Formula; Space group; System; Functional; Result
zinc-blende GaP; -; point defect Alᵢ; DFT-HSE06; "d_NN(Al–P) at q = +3 2.35 Å; d_NN(Al–P) at q = -1 2.31 Å"
ordered InAs₀.₂₅P₀.₇₅; #215; point defect Alᵢ, chemically ordered alloy; DD-RSH-CAM; "d_NN(Al–P) at q = +3 2.43 Å; d_NN(Al–P) at q = +2 2.46 Å; d_NN(Al–P) at q = +1 2.49 Å"